Formula; Space group; System; Theory; Calculated smallest direct gap [eV]
LaYO3; P21/m; (010) surface, 3.8 Å film; PBE0@PBE; 5.569
ZnMg2Cl6; C2/m; two-dimensional (2D) nanosheet, 2-layer stack; HSE06@PBE; 6.273
anhydrite (calcium sulphate); Cmcm; (100) face, film thickness 7.0 Å; HSE06@PBE; 7.546
ordered Ge0.25Si0.75 (110) surface; Pmma; d_slab = 4.1 Å, hydrogen termination; HSE06@PBE; 3.762